DFT results

Compound	Symmetry	System	Theory	Remark	Result
SrMg$_2$Rh$_2$ (100) surface	P4/mbm	11.6 Å film	PBEsol	-	DOS within ~0.2 eV of E$_F$ 0.633 states/eV per atom
Be2CuGaTe4	I-42m	Se substituting for Te, 1 in 16	HSE06	doubtful: it includes the strain energy of another functional's geometry	energy of substitution -0.5 eV
Ca$_2$MgCo$_2$	C2/m	-	r2SCAN	doubtful: it relaxed to a cell whose proportions differ from the given one's by over 8%	net spin moment 0.5 μ_B/atom
LaYPd$_2$	P4/mmm	-	r2SCAN	-	lattice parameter a 3.576 angstrom; lattice constant c 7.207 angstrom
Mg$_2$NF (110) surface	I4$_1$/amd	7.4 Å film	HSEsol	-	ionization potential 4.7 eV
BaMgO$_2$ (010) surface	Pnma	5.2 Å film	r2SCAN	-	computed band gap 2.4 eV
Ag2ClBr	Fmm2	-	HSE06	-	computed band gap 2.7 eV
Mg$_2$Cd$_3$S$_3$Se$_2$ (100) surface	Imm2	6.2 Å film	HSE06	-	computed band gap 2.6 eV
Sc$_5$GeS$_5$ (010) surface	C2/m	7.8 Å film	r2SCAN+D3(BJ)-ATM	-	work function 3.7 eV
LaNiCuGa	R3m	(11-20) surface, 4.2 Å film	r2SCAN	-	work function 3.8 eV
Y$_2$Zn$_6$Ge$_3$	P$\bar{6}$2m	-	PBEsol	-	C$_{33}$ 168.2 GPa; C$_{44}$ 56.26 GPa; Poisson's ratio (Hill) 0.246; aggregate compressional wave velocity V$_P$ 4.895 km/s; polycrystalline transverse sound velocity 2.839 km/s; Debye temperature from elastic constants 362.1 K
SrNi2Sb2	P4/nmm	neutral Sr vacancy, 30-atom cell, from the pure elements	HSE06	doubtful: it includes the strain energy of another functional's geometry	formation energy 3.6 eV
Ba$_3$TaSn$_2$O$_9$	P4/mmm	neutral barium self-interstitial, 30-atom cell	HSE12s	-	DOS within ~0.4 eV of E$_F$ 0.158 states/eV per atom
CdHg3ZnSe5	Imm2	Bi substituting for Se (site 4 of 5), 1 in 15	r2SCAN	-	energy of substitution 2.2 eV
CoGaGe	Pnma	substitutional iron impurity at the cobalt site, 1 in 8	PET-OMat-S (machine-learned potential)	-	energy of substitution 0.3 eV
α-FeSi$_2$	-	substitutional platinum impurity at the silicon site, 1 in 16	HSE06	-	energy of substitution 0.1 eV